amorphous InGaO_x (In/Ga = 1/1), O atom (bonded to 2 In and 1 Ga; 3.73 Å from the defect) at an O vacancy with one H 3.2 Å away (charge -1; as H on metal; the missing O was bonded to 3 In and 1 Ga; the metals nearest to the vacant site are Ga at 1.7 Å, In at 1.8 Å, In at 2.5 Å, Ga at 3.6 Å and Ga at 3.7 Å) | DFT-r2SCAN (remark: not checked against measurements; a learned potential made the glass; metals trap two of the electrons, and in HSE06 such forms are almost never as stable as charge +1; without the cell's charged background, about 0.2 eV higher per unit of positive charge; with the core hole its sign may differ) | O 1s BE shift (initial state only) vs. mean O BE of the defect-free film: -0.18 eV | ΔE_B(O 1s, initial state) with respect to the same site in the defect-free cell: -0.41 eV
amorphous InGaO_x (In/Ga = 3/1), O atom (bonded to 3 In and 1 Ga; 3.48 Å from the defect) at an O vacancy (charge 0; the missing O was bonded to 3 In; nearest metals In at 1.6 Å, In at 1.8 Å, In at 2.3 Å, Ga at 3.6 Å and In at 3.8 Å) | DFT-r2SCAN (remark: not checked against measurements; a learned potential made the glass; with the core hole its sign may differ) | O 1s BE shift (initial state only) vs. mean O BE of the defect-free film: 0.21 eV | ΔE_B(O 1s, initial state) with respect to the same site in the defect-free cell: -0.01 eV
amorphous In-Ga-Zn oxide (In:Ga:Zn = 1:2:1), O atom (bonded to 1 In, 2 Ga and 1 Zn; 3.35 Å from the defect) at an O vacancy holding two H (charge +2; as one H on metal and a hydroxyl; the missing O was bonded to 2 In, 1 Ga and 1 Zn; nearest metals Zn at 2.0 Å, In at 2.2 Å, In at 2.3 Å, Ga at 2.5 Å and In at 3.4 Å) | DFT-r2SCAN (remark: not checked against measurements; a learned potential made the glass; without the cell's charged background, about 0.2 eV higher per unit of positive charge; with the core hole its sign may differ) | O 1s BE shift (initial state only) vs. mean O BE of the defect-free film: 0.12 eV | ΔE_B(O 1s, initial state) with respect to the same site in the defect-free cell: 0.03 eV
amorphous InZnO_x (In/Zn = 2/1), O atom (bonded to 3 In and 1 Zn; 3.96 Å from the defect) at interstitial H (charge -1; as a hydroxyl; nearest metals Zn at 2.2 Å, In at 2.3 Å, In at 2.4 Å, In at 2.6 Å and Zn at 2.7 Å) | DFT-r2SCAN (remark: not checked against measurements; a learned potential made the glass; it may ionize in a larger cell; metals trap two of the electrons, and in HSE06 such forms are almost never as stable as charge +1; includes a lasting rearrangement of the glass; without the cell's charged background, about 0.2 eV higher per unit of positive charge; with the core hole its sign may differ) | O 1s BE shift (initial state only) vs. mean O BE of the defect-free film: -0.08 eV | ΔE_B(O 1s, initial state) with respect to the same site in the defect-free cell: 0.12 eV
amorphous GaZnO_x (Ga/Zn = 1/5), O atom (bonded to 4 Zn; 3.94 Å from the defect) at an O vacancy holding one H (charge +1; as H on metal; the missing O was bonded to 1 Ga and 3 Zn; nearest metals Zn at 1.9 Å, Ga at 2.0 Å, Zn at 2.0 Å, Zn at 2.4 Å and Zn at 3.1 Å) | DFT-r2SCAN (remark: not checked against measurements; a learned potential made the glass; without the cell's charged background, about 0.2 eV higher per unit of positive charge; with the core hole its sign may differ) | O 1s BE shift (initial state only) vs. mean O BE of the defect-free film: -0.07 eV | ΔE_B(O 1s, initial state) with respect to the same site in the defect-free cell: 0.00 eV
amorphous In-Ga-Zn oxide (In:Ga:Zn = 4:2:3), O atom (bonded to 1 Ga and 3 Zn; 2.64 Å from the defect) at an O vacancy with one H 3.7 Å away (charge -1; as H on metal; the missing O was bonded to 1 In, 1 Ga and 2 Zn; the metals nearest to the vacant site are Zn at 1.6 Å, In at 2.0 Å, In at 2.2 Å, Zn at 2.3 Å and Ga at 3.0 Å) | DFT-r2SCAN (remark: not checked against measurements; a learned potential made the glass; it may ionize in a larger cell; metals trap two of the electrons, and in HSE06 such forms are almost never as stable as charge +1; without the cell's charged background, about 0.2 eV higher per unit of positive charge; with the core hole its sign may differ) | O 1s BE shift (initial state only) vs. mean O BE of the defect-free film: 0.36 eV | ΔE_B(O 1s, initial state) with respect to the same site in the defect-free cell: -0.12 eV
amorphous 2:3:1 indium-gallium-zinc oxide, O atom (bonded to 2 In, 1 Ga and 1 Zn; 2.60 Å from the defect) at interstitial H (charge -1; as H on metal; nearest metals Ga at 1.6 Å, In at 2.0 Å, Zn at 3.0 Å, Ga at 3.1 Å and In at 3.5 Å) | DFT-r2SCAN (remark: not checked against measurements; a learned potential made the glass; usually not the lowest form at this charge; includes a lasting rearrangement of the glass; without the cell's charged background, about 0.2 eV higher per unit of positive charge; with the core hole its sign may differ) | O 1s BE shift (initial state only) vs. mean O BE of the defect-free film: -0.49 eV | ΔE_B(O 1s, initial state) with respect to the same site in the defect-free cell: 0.12 eV
amorphous InGaO_x (In/Ga = 2/1), O atom (bonded to 3 In and 1 Ga; 2.40 Å from the defect) at interstitial H (charge -1; as H on metal; nearest metals Ga at 1.7 Å, In at 1.9 Å, Ga at 3.0 Å, In at 3.2 Å and In at 3.4 Å) | DFT-r2SCAN (remark: not checked against measurements; a learned potential made the glass; the structure isn't a minimum in HSE06; usually not the lowest form at this charge; without the cell's charged background, about 0.2 eV higher per unit of positive charge; with the core hole its sign may differ) | O 1s BE shift (initial state only) vs. mean O BE of the defect-free film: 0.07 eV | ΔE_B(O 1s, initial state) with respect to the same site in the defect-free cell: -0.43 eV
amorphous 2:1:3 indium-gallium-zinc oxide, O atom (bonded to 4 Zn; 2.97 Å from the defect) at interstitial H (charge -1; as H on metal; nearest metals Zn at 1.7 Å, Zn at 1.7 Å, Zn at 2.5 Å, Zn at 2.7 Å and In at 3.0 Å) | DFT-r2SCAN (remark: not checked against measurements; a learned potential made the glass; usually not the lowest form at this charge; includes a lasting rearrangement of the glass; without the cell's charged background, about 0.2 eV higher per unit of positive charge; with the core hole its sign may differ) | O 1s BE shift (initial state only) vs. mean O BE of the defect-free film: 0.05 eV | ΔE_B(O 1s, initial state) with respect to the same site in the defect-free cell: 0.36 eV
amorphous Ga-Zn oxide (Ga:Zn = 2:1), O atom (bonded to 3 Ga and 1 Zn; 3.31 Å from the defect) at an O vacancy (charge +2; the missing O was bonded to 2 Ga and 1 Zn; nearest metals Ga at 1.9 Å, Ga at 2.2 Å, Zn at 2.5 Å, Ga at 3.4 Å and Ga at 3.5 Å) | DFT-r2SCAN (remark: not checked against measurements; a learned potential made the glass; without the cell's charged background, about 0.2 eV higher per unit of positive charge; with the core hole its sign may differ) | O 1s BE shift (initial state only) vs. mean O BE of the defect-free film: 0.56 eV | ΔE_B(O 1s, initial state) with respect to the same site in the defect-free cell: -0.15 eV
amorphous 1:3:2 indium-gallium-zinc oxide, O atom (bonded to 1 In, 2 Ga and 1 Zn; 3.58 Å from the defect) at an O vacancy (charge +2; the missing O was bonded to 3 Ga and 1 Zn; nearest metals Ga at 2.1 Å, Ga at 2.3 Å, Ga at 2.3 Å, Zn at 2.4 Å and Ga at 3.0 Å) | DFT-r2SCAN (remark: not checked against measurements; a learned potential made the glass; without the cell's charged background, about 0.2 eV higher per unit of positive charge; with the core hole its sign may differ) | O 1s BE shift (initial state only) vs. mean O BE of the defect-free film: -0.07 eV | ΔE_B(O 1s, initial state) with respect to the same site in the defect-free cell: 0.07 eV
amorphous GaZnO_x (Ga/Zn = 1/1), O atom (bonded to 2 Ga and 1 Zn; 2.98 Å from the defect) at an O vacancy holding two H (charge +2; as one H on metal and a hydroxyl; the missing O was bonded to 1 Ga and 2 Zn; nearest metals Ga at 1.7 Å, Zn at 2.1 Å, Zn at 2.1 Å, Zn at 2.9 Å and Zn at 3.8 Å) | DFT-r2SCAN (remark: not checked against measurements; a learned potential made the glass; without the cell's charged background, about 0.2 eV higher per unit of positive charge; with the core hole its sign may differ) | O 1s BE shift (initial state only) vs. mean O BE of the defect-free film: 0.19 eV | ΔE_B(O 1s, initial state) with respect to the same site in the defect-free cell: 0.23 eV
a-InGaZnO₄ model prepared by cooling at 3 K/ps, O atom (bonded to 2 In, 1 Ga and 1 Zn; 3.94 Å from the defect) at an O vacancy with one H 4.4 Å away (charge +1; as H on metal; the missing O was bonded to 2 Ga and 1 Zn; the metals nearest to the vacant site are Ga at 1.8 Å, Ga at 2.0 Å, Zn at 2.7 Å, Zn at 2.9 Å and Zn at 3.2 Å) | DFT-r2SCAN (remark: not checked against measurements; a learned potential made the glass; without the cell's charged background, about 0.2 eV higher per unit of positive charge; with the core hole its sign may differ) | O 1s BE shift (initial state only) vs. mean O BE of the defect-free film: 0.07 eV | ΔE_B(O 1s, initial state) with respect to the same site in the defect-free cell: -0.29 eV
amorphous In-Ga-Zn oxide (In:Ga:Zn = 4:1:1), O atom (bonded to 2 In, 1 Ga and 1 Zn; 2.55 Å from the defect) at an O vacancy holding one H (charge -1; as H on metal; the missing O was bonded to 1 In and 2 Ga; nearest metals Ga at 1.6 Å, In at 1.7 Å, Ga at 2.1 Å, In at 3.5 Å and In at 3.6 Å) | DFT-r2SCAN (remark: not checked against measurements; a learned potential made the glass; it may ionize in a larger cell; metals trap two of the electrons, and in HSE06 such forms are almost never as stable as charge +1; without the cell's charged background, about 0.2 eV higher per unit of positive charge; with the core hole its sign may differ) | O 1s BE shift (initial state only) vs. mean O BE of the defect-free film: 0.29 eV | ΔE_B(O 1s, initial state) with respect to the same site in the defect-free cell: -0.10 eV
amorphous InZnO_x (In/Zn = 5/1), O atom (bonded to 4 In; 2.52 Å from the defect) at an O vacancy holding one H (charge +1; as H on metal; the missing O was bonded to 3 In; nearest metals In at 1.9 Å, In at 2.0 Å, In at 2.1 Å, Zn at 3.5 Å and In at 3.5 Å) | DFT-r2SCAN (remark: not checked against measurements; a learned potential made the glass; without the cell's charged background, about 0.2 eV higher per unit of positive charge; with the core hole its sign may differ) | O 1s BE shift (initial state only) vs. mean O BE of the defect-free film: 0.31 eV | ΔE_B(O 1s, initial state) with respect to the same site in the defect-free cell: 0.39 eV
glassy Ga₂O₃, O atom (bonded to 3 Ga; 2.55 Å from the defect) (the lower in shift of 2 such) at an O vacancy holding one H (charge +1; as H on metal; the missing O was bonded to 3 Ga; nearest metals Ga at 1.9 Å, Ga at 2.1 Å, Ga at 2.1 Å, Ga at 3.0 Å and Ga at 3.2 Å) | DFT-r2SCAN (remark: not checked against measurements; a learned potential made the glass; without the cell's charged background, about 0.2 eV higher per unit of positive charge; with the core hole its sign may differ) | O 1s BE shift (initial state only) vs. mean O BE of the defect-free film: -0.40 eV | ΔE_B(O 1s, initial state) with respect to the same site in the defect-free cell: 0.32 eV
amorphous InZnO_x (In/Zn = 1/5), O atom (of a hydroxyl; neighbours Zn at 1.99 Å (which has 4 O), Zn at 2.04 Å (4 O), Zn at 2.07 Å (5 O); H at 0.999 Å; 1.0 Å from the defect) at interstitial H (charge +1; as a hydroxyl; nearest metals Zn at 2.3 Å, Zn at 2.4 Å, Zn at 2.6 Å, Zn at 2.7 Å and Zn at 2.8 Å) | DFT-r2SCAN (remark: not checked against measurements; a learned potential made the glass; includes a lasting rearrangement of the glass; without the cell's charged background, about 0.2 eV higher per unit of positive charge; with the core hole its sign may differ) | O 1s BE shift (initial state only) vs. mean O BE of the defect-free film: 0.27 eV | ΔE_B(O 1s, initial state) with respect to the same site in the defect-free cell: 0.39 eV
amorphous 10:1:1 indium-gallium-zinc oxide, O atom (bonded to 3 In; 2.77 Å from the defect) at two interstitial H from a split H2 (charge 0; as one H on metal and a hydroxyl; the metals nearest to either H are In at 1.9 Å, In at 2.0 Å, In at 2.5 Å, In at 2.6 Å and In at 2.7 Å) | DFT-r2SCAN (remark: not checked against measurements; a learned potential made the glass; with the core hole its sign may differ) | O 1s BE shift (initial state only) vs. mean O BE of the defect-free film: -0.30 eV | ΔE_B(O 1s, initial state) with respect to the same site in the defect-free cell: 0.17 eV
amorphous In-Ga-Zn oxide (In:Ga:Zn = 1:4:1), O atom (bonded to 1 In, 1 Ga and 1 Zn; 2.82 Å from the defect) at an O vacancy (charge +2; the missing O was bonded to 1 In and 2 Ga; nearest metals Ga at 2.6 Å, In at 2.6 Å, Ga at 2.8 Å, Ga at 3.0 Å and Ga at 3.2 Å) | DFT-r2SCAN (remark: not checked against measurements; a learned potential made the glass; without the cell's charged background, about 0.2 eV higher per unit of positive charge; with the core hole its sign may differ) | O 1s BE shift (initial state only) vs. mean O BE of the defect-free film: -0.34 eV | ΔE_B(O 1s, initial state) with respect to the same site in the defect-free cell: 0.19 eV
amorphous GaZnO_x (Ga/Zn = 1/2), O atom (bonded to 1 Ga and 3 Zn; 3.42 Å from the defect) at an O vacancy (charge 0; the missing O was bonded to 1 Ga and 2 Zn; nearest metals Ga at 1.5 Å, Zn at 1.5 Å, Zn at 2.1 Å, Ga at 3.2 Å and Zn at 3.4 Å) | DFT-r2SCAN (remark: not checked against measurements; a learned potential made the glass; with the core hole its sign may differ) | O 1s BE shift (initial state only) vs. mean O BE of the defect-free film: 0.15 eV | ΔE_B(O 1s, initial state) with respect to the same site in the defect-free cell: 0.15 eV
amorphous 2:1:1 indium-gallium-zinc oxide, O atom (bonded to 1 Ga and 2 Zn; 3.57 Å from the defect) at interstitial H (charge -1; as a hydroxyl; nearest metals Zn at 2.4 Å, Zn at 2.4 Å, Ga at 2.8 Å, In at 2.9 Å and Ga at 3.0 Å) | DFT-r2SCAN (remark: not checked against measurements; a learned potential made the glass; it may ionize in a larger cell; metals trap two of the electrons, and in HSE06 such forms are almost never as stable as charge +1; without the cell's charged background, about 0.2 eV higher per unit of positive charge; with the core hole its sign may differ) | O 1s BE shift (initial state only) vs. mean O BE of the defect-free film: -0.48 eV | ΔE_B(O 1s, initial state) with respect to the same site in the defect-free cell: -0.14 eV
glassy In₂O₃, O atom (neighbours In at 2.06 Å (which has 5 O), In at 2.12 Å (6 O), In at 2.15 Å (6 O); 3.86 Å from the defect) at an O vacancy (charge +2; the missing O was bonded to 4 In; nearest metals In at 2.1 Å, In at 2.1 Å, In at 2.6 Å, In at 3.0 Å and In at 3.5 Å) | DFT-r2SCAN (remark: not checked against measurements; a learned potential made the glass; without the cell's charged background, about 0.2 eV higher per unit of positive charge; with the core hole its sign may differ) | O 1s BE shift (initial state only) vs. mean O BE of the defect-free film: -0.32 eV | ΔE_B(O 1s, initial state) with respect to the same site in the defect-free cell: -0.45 eV
amorphous InZnO_x (In/Zn = 1/1), O atom (bonded to 3 In and 1 Zn; 3.59 Å from the defect) at interstitial H (charge +1; as a hydroxyl; nearest metals Zn at 2.5 Å, Zn at 2.6 Å, Zn at 2.6 Å, In at 2.6 Å and In at 2.8 Å) | DFT-r2SCAN (remark: not checked against measurements; a learned potential made the glass; without the cell's charged background, about 0.2 eV higher per unit of positive charge; with the core hole its sign may differ) | O 1s BE shift (initial state only) vs. mean O BE of the defect-free film: 0.45 eV | ΔE_B(O 1s, initial state) with respect to the same site in the defect-free cell: 0.02 eV
amorphous GaZnO_x (Ga/Zn = 5/1), O atom (bonded to 2 Ga and 1 Zn; 3.21 Å from the defect) at an O vacancy (charge 0; the missing O was bonded to 3 Ga; nearest metals Ga at 1.5 Å, Ga at 1.6 Å, Ga at 2.8 Å, Ga at 3.1 Å and Ga at 3.7 Å) | DFT-r2SCAN (remark: not checked against measurements; a learned potential made the glass; with the core hole its sign may differ) | O 1s BE shift (initial state only) vs. mean O BE of the defect-free film: 0.11 eV | ΔE_B(O 1s, initial state) with respect to the same site in the defect-free cell: -0.13 eV
amorphous InGaO_x (In/Ga = 1/2), O atom (bonded to 1 In and 2 Ga; 3.10 Å from the defect) at interstitial H (charge -1; as a hydroxyl; nearest metals Ga at 2.5 Å, In at 2.7 Å, Ga at 2.8 Å, Ga at 3.0 Å and In at 3.1 Å) | DFT-r2SCAN (remark: not checked against measurements; a learned potential made the glass; metals trap two of the electrons, and in HSE06 such forms are almost never as stable as charge +1; without the cell's charged background, about 0.2 eV higher per unit of positive charge; with the core hole its sign may differ) | O 1s BE shift (initial state only) vs. mean O BE of the defect-free film: -0.01 eV | ΔE_B(O 1s, initial state) with respect to the same site in the defect-free cell: -0.08 eV
amorphous InGaO_x (In/Ga = 1/5), O atom (bonded to 1 In and 3 Ga; to 1 In and 2 Ga without the defect; 2.57 Å from the defect) at interstitial H (charge -1; as H on metal; nearest metals Ga at 1.5 Å, Ga at 2.3 Å, Ga at 2.9 Å, Ga at 3.3 Å and In at 3.4 Å) | DFT-r2SCAN (remark: not checked against measurements; a learned potential made the glass; usually not the lowest form at this charge; without the cell's charged background, about 0.2 eV higher per unit of positive charge; with the core hole its sign may differ) | O 1s BE shift (initial state only) vs. mean O BE of the defect-free film: 0.08 eV | ΔE_B(O 1s, initial state) with respect to the same site in the defect-free cell: -0.18 eV
amorphous 2:1:2 indium-gallium-zinc oxide, O atom (bonded to 1 In, 1 Ga and 2 Zn; 2.72 Å from the defect) at an O vacancy holding one H (charge -1; as H on metal; the missing O was bonded to 1 In, 1 Ga and 1 Zn; nearest metals Ga at 1.5 Å, Zn at 1.9 Å, In at 2.0 Å, Zn at 3.4 Å and Zn at 3.7 Å) | DFT-r2SCAN (remark: not checked against measurements; a learned potential made the glass; it may ionize in a larger cell; metals trap two of the electrons, and in HSE06 such forms are almost never as stable as charge +1; without the cell's charged background, about 0.2 eV higher per unit of positive charge; with the core hole its sign may differ) | O 1s BE shift (initial state only) vs. mean O BE of the defect-free film: 0.23 eV | ΔE_B(O 1s, initial state) with respect to the same site in the defect-free cell: -0.11 eV
amorphous 5:1:3 indium-gallium-zinc oxide, O atom (bonded to 2 In and 1 Ga; 3.36 Å from the defect) at an O vacancy (charge 0; the missing O was bonded to 3 In and 1 Zn; nearest metals Zn at 1.7 Å, In at 2.0 Å, In at 2.2 Å, In at 2.8 Å and Zn at 3.0 Å) | DFT-r2SCAN (remark: not checked against measurements; a learned potential made the glass; it may ionize in a larger cell; with the core hole its sign may differ) | O 1s BE shift (initial state only) vs. mean O BE of the defect-free film: -0.10 eV | ΔE_B(O 1s, initial state) with respect to the same site in the defect-free cell: -0.21 eV
amorphous 1:1:4 indium-gallium-zinc oxide, O atom (bonded to 1 Ga and 2 Zn; 3.19 Å from the defect) at an O vacancy (charge 0; the missing O was bonded to 2 In and 2 Zn; nearest metals In at 1.5 Å, Zn at 1.8 Å, Zn at 2.2 Å, Ga at 3.0 Å and In at 3.1 Å) | DFT-r2SCAN (remark: not checked against measurements; a learned potential made the glass; with the core hole its sign may differ) | O 1s BE shift (initial state only) vs. mean O BE of the defect-free film: -0.16 eV | ΔE_B(O 1s, initial state) with respect to the same site in the defect-free cell: 0.07 eV
amorphous InZnO_x (In/Zn = 1/3), O atom (bonded to 1 In and 2 Zn; 2.84 Å from the defect) at interstitial H (charge -1; as H on metal; nearest metals Zn at 1.6 Å, Zn at 2.4 Å, Zn at 2.4 Å, Zn at 2.7 Å and Zn at 3.2 Å) | DFT-r2SCAN (remark: not checked against measurements; a learned potential made the glass; usually not the lowest form at this charge; includes a lasting rearrangement of the glass; without the cell's charged background, about 0.2 eV higher per unit of positive charge; with the core hole its sign may differ) | O 1s BE shift (initial state only) vs. mean O BE of the defect-free film: -0.81 eV | ΔE_B(O 1s, initial state) with respect to the same site in the defect-free cell: -0.08 eV
amorphous 3:2:1 indium-gallium-zinc oxide, O atom (bonded to 2 In and 1 Ga; 3.41 Å from the defect) at an O vacancy (charge +2; the missing O was bonded to 1 In, 1 Ga and 1 Zn; nearest metals In at 2.2 Å, Ga at 2.5 Å, Zn at 2.7 Å, Zn at 2.7 Å and In at 3.5 Å) | DFT-r2SCAN (remark: not checked against measurements; a learned potential made the glass; without the cell's charged background, about 0.2 eV higher per unit of positive charge; with the core hole its sign may differ) | O 1s BE shift (initial state only) vs. mean O BE of the defect-free film: 0.17 eV | ΔE_B(O 1s, initial state) with respect to the same site in the defect-free cell: 0.14 eV
amorphous InZnO_x (In/Zn = 1/2), O atom (bonded to 1 In and 3 Zn; 3.57 Å from the defect) at an O vacancy (charge +2; the missing O was bonded to 2 In and 2 Zn; nearest metals Zn at 1.9 Å, In at 1.9 Å, Zn at 2.0 Å, In at 2.5 Å and Zn at 3.0 Å) | DFT-r2SCAN (remark: not checked against measurements; a learned potential made the glass; without the cell's charged background, about 0.2 eV higher per unit of positive charge; with the core hole its sign may differ) | O 1s BE shift (initial state only) vs. mean O BE of the defect-free film: 0.45 eV | ΔE_B(O 1s, initial state) with respect to the same site in the defect-free cell: -0.01 eV